DFT results

BBa3O7P (space group No. 186)
functional: G0W0 with spin-orbit coupling
theoretical VBM–CBM gap: 5.86 eV

CuHgAuSnTe4 (space group I-4)
functional: HSE06
theoretical VBM–CBM gap: 0.00 eV

Ca7CuO16V8 (space group No. 5)
functional: HSE06
site magnetic moment (max.): 2.19 μ_B
net magnetization: 0.16 T
min(E_non-FM) − E_FM: -117 meV per magnetic atom

BTa2 (space group No. 140), (112) facet
functional: r2SCAN
surface energy σ: 3.40 J/m^2

Ga15InSe32Te8 (space group No. 82)
functional: HSEsol
V/N: 25.9 Å³/atom

C2TaZr2 (space group No. 15)
functional: PBEsol
V/N: 14.4 Å³/atom

Pt5Si2 (space group No. 123)
functional: r2SCAN
calculated density: 16.37 g/cm³
crystal binding energy relative to isolated atoms: 5.90 eV per atom
N(E_F): 0.12 per eV per atom

SbS2 (space group C2/m), Zr on Sb's site
functional: the study of a defect (r2SCAN+rVV10, against HSE06's band edges)
energy of formation of the defect with the Fermi energy at the gap centre, in the growth limit that favours it: 1.62 eV

Y3Bi8InTa4O28 (space group P2/m)
functional: r2SCANh
theoretical VBM–CBM gap: 3.37 eV

AuMgTm (space group No. 189)
functional: r2SCAN
V/N: 21.8 Å³/atom

ZnPSeS2 (space group C2/m)
functional: HSE06+D3
net magnetic moment μ: 0.00 μB/atom

AgAsIn2Se2 (space group No. 119)
functional: r2SCAN+rVV10
V/N: 27.8 Å³/atom

FeMgO4Si olivine
functional: r2SCAN+U
G-modulus: 59 GPa
modulus of elasticity: 155 GPa

Mg4MnO5 (space group No. 71), (010) facet
functional: r2SCAN
IP: 3.19 eV

BaInO6SbSr (space group No. 216)
functional: HSE06
theoretical VBM–CBM gap: 2.89 eV

spinel Al2CdO4
functional: r2SCAN+rVV10
calculated density: 5.24 g/cm³
formation energy with respect to competing phases: 37 meV/atom
crystal binding energy relative to isolated atoms: 5.63 eV per atom

In15MoS8Se16 (space group No. 8)
functional: r2SCAN+rVV10
bulk modulus: 19 GPa

AgGeAsS (space group R3m)
functional: r2SCAN
E_form: -0.15 eV per atom

orthorhombic Bi2O5Si (space group No. 36), wavelength: 589
functional: HSE06 with independent particles
α at 589 nm based on the HSE06 electronic structure: 0 per μm
electronic contribution to the relative permittivity from HSE06 bands at the independent-particle level: 4.27
V_d (HSE06 bands): 30.3

NTa54 (space group No. 115), no spin
functional: r2SCAN
calculated density: 16.52 g/cm³
crystal binding energy relative to isolated atoms: 7.92 eV per atom
N(E_F): 1.128 per eV per atom

Bi2Se4Sr (space group No. 166)
functional: the study of doping limits (r2SCAN+rVV10, against HSE06's band edges)
depth of the n-type pinning level below the bottom of the conduction band: 0.36 eV
p-type doping limit above the VBM: 0.77 eV

Fe2Zn3 (space group No. 139)
functional: r2SCAN
V/N: 13.1 Å³/atom

CsBiF6 (space group R-3)
functional: r2SCAN
G-modulus: 7 GPa
modulus of elasticity: 17 GPa

froodite (Bi2Pd)
functional: r2SCAN
net magnetic moment μ: 0.00 μB/atom